First-principles data

[HSE] (11-20) CuPt-ordered AlGaAs2 surface, 10.0 Å slab: ionization potential = 5.55 eV
[optB88-vdW] (110) SiO2 surface (space group I-4, No. 82), 12.5 Å slab: ionization potential = 8.29 eV [measured: SiO2 (amorphous): ionisation energy = 9.4 eV]